Calculated properties

With r2SCAN, we obtain for OS$_2$Ti$_6$ in C2/m an interband contribution to ε$_2$ at 0.5 eV of 87, an interband contribution to ε$_2$ at 0.75 eV of 61, an interband contribution to ε$_2$ at 1 eV of 50, an interband contribution to ε$_2$ at 1.25 eV of 37, an interband contribution to ε$_2$ at 1.5 eV of 29 and an interband contribution to ε$_2$ at 2 eV of 22.
Calculations on NdMg in Pm-3m with r2SCAN yield an interband contribution to ε$_2$ at 3 eV of 9.5 and an interband contribution to ε$_2$ at 5 eV of 6.3.
With r2SCAN, we obtain for Ga$_{12}$Mg$_5$Ni$_2$ in Cmmm an interband contribution to ε$_2$ at 3 eV of 19 and an interband contribution to ε$_2$ at 5 eV of 4.9.
With r2SCAN, we obtain for Ca2IrAgN in P4/mmm an interband contribution to ε$_2$ at 3 eV of 8.5 and an interband contribution to ε$_2$ at 5 eV of 3.3.
With r2SCAN, we obtain for Pd6Au5In in Cmmm an interband contribution to ε$_2$ at 3 eV of 9.6 and an interband contribution to ε$_2$ at 5 eV of 5.1.
With r2SCAN, we obtain for Ag$_3$Pt$_4$ in Cm an interband contribution to ε$_2$ at 3 eV of 11 and an interband contribution to ε$_2$ at 5 eV of 4.9.
Calculations on HfMg$_3$Zr$_{12}$ in P4/mmm with r2SCAN yield an interband contribution to ε$_2$ at 3 eV of 16 and an interband contribution to ε$_2$ at 5 eV of 6.1.
Calculations on BaZn2GaAl in I-4m2 with r2SCAN yield an interband contribution to ε$_2$ at 0.5 eV of 28, an interband contribution to ε$_2$ at 0.75 eV of 18, an interband contribution to ε$_2$ at 1 eV of 19, an interband contribution to ε$_2$ at 1.25 eV of 26, an interband contribution to ε$_2$ at 1.5 eV of 23 and an interband contribution to ε$_2$ at 2 eV of 19.
With r2SCAN, we obtain for Ba$_2$LiPb$_6$ in Fm$\bar{3}$m an interband contribution to ε$_2$ at 0.5 eV of 29, an interband contribution to ε$_2$ at 0.75 eV of 58, an interband contribution to ε$_2$ at 1 eV of 50, an interband contribution to ε$_2$ at 1.25 eV of 39, an interband contribution to ε$_2$ at 1.5 eV of 35 and an interband contribution to ε$_2$ at 2 eV of 29.
With r2SCAN, we obtain for MgRh$_3$Sr$_2$Zn$_4$ in P$\bar{4}$m2 an interband contribution to ε$_2$ at 0.5 eV of 96, an interband contribution to ε$_2$ at 0.75 eV of 62, an interband contribution to ε$_2$ at 1 eV of 33, an interband contribution to ε$_2$ at 1.25 eV of 23, an interband contribution to ε$_2$ at 1.5 eV of 22 and an interband contribution to ε$_2$ at 2 eV of 16.
Calculations on Sr4BiAs2 in I-42d with r2SCAN+rVV10 yield an interband contribution to ε$_2$ at 3 eV of 10 and an interband contribution to ε$_2$ at 5 eV of 9.0.
With r2SCAN, we obtain for AgBa$_2$Pt in Amm2 an interband contribution to ε$_2$ at 0.5 eV of 12, an interband contribution to ε$_2$ at 0.75 eV of 7.5, an interband contribution to ε$_2$ at 1 eV of 8.4, an interband contribution to ε$_2$ at 1.25 eV of 9.2, an interband contribution to ε$_2$ at 1.5 eV of 16 and an interband contribution to ε$_2$ at 2 eV of 11.
Calculations on BiRhSr in Pnma with r2SCAN+rVV10 yield an interband contribution to ε$_2$ at 3 eV of 10 and an interband contribution to ε$_2$ at 5 eV of 7.0.
With r2SCAN, we obtain for SiZr$_3$ in I4/mmm an interband contribution to ε$_2$ at 3 eV of 19 and an interband contribution to ε$_2$ at 5 eV of 11.
With r2SCAN, we obtain for Au$_{12}$Ba$_2$Pd$_5$ in R$\bar{3}$m an interband contribution to ε$_2$ at 3 eV of 12 and an interband contribution to ε$_2$ at 5 eV of 4.6.
With r2SCAN, we obtain for PdS$_3$SrZr in P2$_1$/m an interband contribution to ε$_2$ at 3 eV of 6.2 and an interband contribution to ε$_2$ at 5 eV of 6.1.
Calculations on Ga$_2$GeNi$_2$ in P$\bar{3}$m1 with r2SCAN yield an interband contribution to ε$_2$ at 0.5 eV of 27, an interband contribution to ε$_2$ at 0.75 eV of 24, an interband contribution to ε$_2$ at 1 eV of 28, an interband contribution to ε$_2$ at 1.25 eV of 26, an interband contribution to ε$_2$ at 1.5 eV of 27 and an interband contribution to ε$_2$ at 2 eV of 20.
Calculations on Ba$_2$InPd$_2$ in Fdd2 with r2SCAN yield an interband contribution to ε$_2$ at 3 eV of 7.9 and an interband contribution to ε$_2$ at 5 eV of 4.6.
Calculations on Al$_3$Ge$_2$La$_3$Zn in P$\bar{6}$2m with r2SCAN yield an interband contribution to ε$_2$ at 0.5 eV of 28, an interband contribution to ε$_2$ at 0.75 eV of 21, an interband contribution to ε$_2$ at 1 eV of 34, an interband contribution to ε$_2$ at 1.25 eV of 47, an interband contribution to ε$_2$ at 1.5 eV of 36 and an interband contribution to ε$_2$ at 2 eV of 28.
With r2SCAN, we obtain for Be$_2$H$_6$Yb in P$\bar{1}$ an interband contribution to ε$_2$ at 0.5 eV of 4.5, an interband contribution to ε$_2$ at 0.75 eV of 5.1, an interband contribution to ε$_2$ at 1 eV of 3.7, an interband contribution to ε$_2$ at 1.25 eV of 2.3, an interband contribution to ε$_2$ at 1.5 eV of 1.8 and an interband contribution to ε$_2$ at 2 eV of 1.7.
With r2SCAN, we obtain for GaIrLa$_2$Rh in P4/nmm an interband contribution to ε$_2$ at 0.5 eV of 32, an interband contribution to ε$_2$ at 0.75 eV of 32, an interband contribution to ε$_2$ at 1 eV of 21, an interband contribution to ε$_2$ at 1.25 eV of 28, an interband contribution to ε$_2$ at 1.5 eV of 31 and an interband contribution to ε$_2$ at 2 eV of 23.
Calculations on Mn2RuIr in P4/mmm with r2SCAN yield an interband contribution to ε$_2$ at 0.5 eV of 37, an interband contribution to ε$_2$ at 0.75 eV of 36, an interband contribution to ε$_2$ at 1 eV of 32, an interband contribution to ε$_2$ at 1.25 eV of 29, an interband contribution to ε$_2$ at 1.5 eV of 36 and an interband contribution to ε$_2$ at 2 eV of 41.
Calculations on Al$_4$Sr$_3$Zn$_4$ in I$\bar{4}$3m with r2SCAN yield an interband contribution to ε$_2$ at 0.5 eV of 40, an interband contribution to ε$_2$ at 0.75 eV of 46, an interband contribution to ε$_2$ at 1 eV of 48, an interband contribution to ε$_2$ at 1.25 eV of 26, an interband contribution to ε$_2$ at 1.5 eV of 23 and an interband contribution to ε$_2$ at 2 eV of 22.
With r2SCAN, we obtain for UAl3 in Pm-3m an interband contribution to ε$_2$ at 0.5 eV of 20, an interband contribution to ε$_2$ at 0.75 eV of 31, an interband contribution to ε$_2$ at 1 eV of 41, an interband contribution to ε$_2$ at 1.25 eV of 29, an interband contribution to ε$_2$ at 1.5 eV of 24 and an interband contribution to ε$_2$ at 2 eV of 18.